In2SSe2 [Immm] was studied in DFT (PBEsol), where its density of states within about 0.2 eV of the Fermi level equals 0.157 states/eV per atom.
PtS3SnTe [P3m1] (uniaxial strain ∥ [11-20]: -1.6%) was studied in hybrid DFT (HSE06), where its density of states within about 0.2 eV of the Fermi level equals 0.171 states/eV per atom.
AsCoIrLaP [C222] was studied in hybrid DFT (HSE06), where its density of states within about 0.2 eV of the Fermi level equals 0.320 states/eV per atom.
Within r2SCAN+SOC, Mo2FeB2 [P4/mbm] is found to have a density of states within about 0.2 eV of the Fermi level of 0.475 states/eV per atom, a largest spin moment on one atom of 2.228 μB and a largest orbital moment on one atom, in size of 0.053 μB.